First-principles data

Crystal  Space group  Functional  Modulus of rigidity (G) [GPa]  Tensile modulus [GPa]
YBi3O6  P-1  r2SCAN+U  16  42
Ti<sub>3</sub>BO  P2<sub>1</sub>/c, No. 14  r2SCAN  143  347